Computed values

Task: estimate the r²SCAN with the RPA's correction result for a neutral missing selenium atom (VSe) in KAgSe (No. 129).
Answer: V_Se formation energy (RPA-corrected) 3.03 eV